Simulation summary

[DFT-r2SCAN] Mo₃Al (Pm3̄n, #223), Ni incorporated on the Mo sublattice (NiMo): Ni Bader charge = -0.64 e, magnetic moment on the Ni atom = 0 μ_B, trace of the relaxation volume tensor = -3.0 Å3, nearest Ni–Mo separation = 2.49 Å, nearest Ni–Al separation = 2.70 Å
[DFT-r2SCAN] Ni atom inserted into amorphous MgAl₂O₄, +1 charge state, average over supercells (remark: a learned potential made the glass): Bader charge of Ni at the start of migration = 0.66 e, total magnetic moment in the initial state of migration = 1 μ_B, d_min(Ni–X), X = any atom, migration initial state = 2.00 Å, strain energy of the amorphous host at the initial state of the hop = 0.80 eV
[DFT-r2SCAN] MoC (P6̄m2, #187), Ni incorporated on the C sublattice (NiC): Ni Bader charge = -0.42 e, magnetic moment on the Ni atom = 0 μ_B, trace of the relaxation volume tensor = 8.3 Å3, nearest Ni–Mo separation = 2.31 Å, nearest Ni–C separation = 2.81 Å